Computed values

According to HISS, Ga3AlP3Sb in R3m has a calculated band gap of 0.94 eV.

At the MS-PBEl level, GaZnCoCu in No. 216 shows a calculated band gap of 0.00 eV.

At the PBEsol level, SnSr3Se4 in No. 65 shows a calculated band gap of 1.78 eV.

At the HSE06 level, Bi2SnIn2 in No. 12 shows a calculated band gap of 0.00 eV.

According to HSE06, AlBN2 in No. 156 (shear strain of +4.5% between the [11-20] and [1-100] directions) has a calculated band gap of 5.36 eV.

According to PBEsol+DMFT, Al3W2Mo in P2/m has a calculated band gap of 0.00 eV.

At the rVV10 level, β-gallium(II) sulfide in No. 194 (shear strain of +1.2% between the [1-100] and [0001] directions) shows a calculated band gap of 1.07 eV. In the lab, unstrained GaS (P63/mmc) shows a band gap of 2.5 eV.

According to HSE06, WTe2 (tungsten ditelluride) in No. 160 has a calculated band gap of 1.39 eV. Measurements on WTe2 (1T', 6-layer polytype) find a band gap of 0.06 eV (quantum spin Hall monolayer on bilayer graphene/6H-SiC, ARPES).

At the PBEsol level, Al2GaPN2 in No. 156 shows a calculated band gap of 0.00 eV.

According to AM05, In2SrI4 in No. 12 (at 1 GPa) has a calculated band gap of 2.21 eV.

According to LDA, black P in Cmce has a calculated band gap of 0.00 eV. Measurements on P (Cmce) find a band gap of 0.34 eV (black phosphorus, orthorhombic, direct, approximate).

At the r2SCAN level, InTiHf3 in No. 44 (+1% uniaxial deformation along [100]) shows a calculated band gap of 0.00 eV.

According to r²SCAN0, Ba2AsI in No. 160 has a calculated band gap of 2.87 eV.

According to HSE06, Zn4STe3 in R3m has a calculated band gap of 1.39 eV.

According to vdW-DF2, CuSi2P3 in No. 44 has a calculated band gap of 0.00 eV.

At the HSE06 level, Ga2VTa in No. 6 shows a calculated band gap of 0.00 eV.